First-principles data

* polar Pca2_1 Hf0.5Zr0.5O2(001) slab between two RuAl(110) electrodes held at the same potential, 8 cation planes thick, ordered alloy, CsCl-type RuAl strained to fit the film, abrupt single-domain model, polarization counted from cubic fluorite, with 1/2 O removed for each outermost cation at its top interface, polarized toward the top interface, planes counted from the interface that the polarization points away from: r²SCAN+rVV10 (remark: not checked against measurements) DOS(EF) of cation plane 7 0.0090 per eV per cation, DOS(EF) of cation plane 8 0.16 per eV per cation
* parallel-plate capacitor of wurtzite-type Al0.67Sc0.33N(0001) with both Mo(110) plates grounded, 8 cation planes thick, ordered alloy with zigzag chains of the rarer cation, bcc Mo strained to fit the film, single domain, with 1/3 F added for each outermost cation at its top interface, polarized toward the top interface, planes counted from the interface that the polarization points away from: r²SCAN+rVV10 (remark: not checked against measurements) DOS(EF) of cation plane 7 0.0058 per eV per cation, DOS(EF) of cation plane 8 0.033 per eV per cation
* shorted capacitor of wurtzite AlN (0001) on Pt(111) and under Ti-ended TiN(111), 8 cation planes thick, fcc Pt and rock-salt TiN strained to fit the film, abrupt single-domain model, polarized away from the top interface, planes counted from the interface that the polarization points away from: r²SCAN+rVV10 (remark: not checked against measurements) DOS(EF) of cation plane 7 0.0038 per eV per cation, DOS(EF) of cation plane 8 0.0080 per eV per cation